Calculated properties

In4SeS3 (space group Pm) / PBE+D3(BJ) / lowest q = 0 optical phonon frequency ν_opt (minus sign if imaginary) 40.07 cm^-1